Calculated properties

1. Na₂PoO₄ (No. 60): HSE computed direct gap E_g^dir 2.30 eV
2. (001)-oriented AlReSi surface (No. 107): r²SCAN (remark: may be polar) surface formation energy 2.53 J/m²